- NaZnSiO3(OH) (P212121): r2SCAN rms displacement of Na along the a axis at 298 K 0.120 Å, RMS atomic displacement (Na, b axis, 298 K) 0.139 Å, Na c-axis RMS displacement at 298 K 0.136 Å, rms displacement of Zn along the a axis at 298 K 0.092 Å, RMS atomic displacement (Zn, b axis, 298 K) 0.090 Å, Zn c-axis RMS displacement at 298 K 0.089 Å
- MnSr2Si2O7 melilite: r2SCAN+U O c-axis RMS displacement at 298 K 0.092 Å, rms displacement of O perpendicular to c at 298 K 0.109 Å
- RhCoAsO6 (P-31c): r2SCAN+U O c-axis RMS displacement at 298 K 0.072 Å, rms displacement of O perpendicular to c at 298 K 0.067 Å
- Li3SbS3 (Pna21): r2SCAN rms displacement of Li along the a axis at 298 K 0.160 Å, RMS atomic displacement (Li, b axis, 298 K) 0.149 Å, Li c-axis RMS displacement at 298 K 0.185 Å, rms displacement of Sb along the a axis at 298 K 0.111 Å, RMS atomic displacement (Sb, b axis, 298 K) 0.114 Å, Sb c-axis RMS displacement at 298 K 0.113 Å
- Ti3PbO7 (P21/m): r2SCAN rms displacement of Pb along the a axis at 298 K 0.102 Å, RMS atomic displacement (Pb, b axis, 298 K) 0.096 Å, Pb c-axis RMS displacement at 298 K 0.089 Å, rms displacement of Ti along the a axis at 298 K 0.069 Å, RMS atomic displacement (Ti, b axis, 298 K) 0.066 Å, Ti c-axis RMS displacement at 298 K 0.069 Å
- MgMn2P2O8 (P-1): r2SCAN+U rms displacement of P along the a axis at 298 K 0.070 Å, RMS atomic displacement (P, b axis, 298 K) 0.075 Å, P c-axis RMS displacement at 298 K 0.075 Å, rms displacement of O along the a axis at 298 K 0.092 Å, RMS atomic displacement (O, b axis, 298 K) 0.093 Å, O c-axis RMS displacement at 298 K 0.095 Å
- NbCu3Te2Se2 (Cmm2): r2SCAN+rVV10 rms displacement of Cu along the a axis at 298 K 0.114 Å, RMS atomic displacement (Cu, b axis, 298 K) 0.119 Å, Cu c-axis RMS displacement at 298 K 0.117 Å, rms displacement of Nb along the a axis at 298 K 0.079 Å, RMS atomic displacement (Nb, b axis, 298 K) 0.083 Å, Nb c-axis RMS displacement at 298 K 0.082 Å
- PaNa5S5 (C2/m): r2SCAN rms displacement of S along the a axis at 298 K 0.109 Å, RMS atomic displacement (S, b axis, 298 K) 0.110 Å, S c-axis RMS displacement at 298 K 0.112 Å
- KHf2P3O12 (R-3c): r2SCAN K c-axis RMS displacement at 298 K 0.089 Å, rms displacement of K perpendicular to c at 298 K 0.233 Å, Hf c-axis RMS displacement at 298 K 0.060 Å, rms displacement of Hf perpendicular to c at 298 K 0.066 Å, P c-axis RMS displacement at 298 K 0.073 Å, rms displacement of P perpendicular to c at 298 K 0.071 Å
- CuLaTe2 (P21/c): r2SCAN+rVV10 rms displacement of Te along the a axis at 298 K 0.104 Å, RMS atomic displacement (Te, b axis, 298 K) 0.093 Å, Te c-axis RMS displacement at 298 K 0.098 Å
- V2Ti3O9 (C2/c): r2SCAN+U rms displacement of O along the a axis at 298 K 0.070 Å, RMS atomic displacement (O, b axis, 298 K) 0.068 Å, O c-axis RMS displacement at 298 K 0.072 Å
- Cu5O10As2 (P-1): r2SCAN rms displacement of Cu along the a axis at 298 K 0.097 Å, RMS atomic displacement (Cu, b axis, 298 K) 0.089 Å, Cu c-axis RMS displacement at 298 K 0.105 Å, rms displacement of As along the a axis at 298 K 0.072 Å, RMS atomic displacement (As, b axis, 298 K) 0.071 Å, As c-axis RMS displacement at 298 K 0.076 Å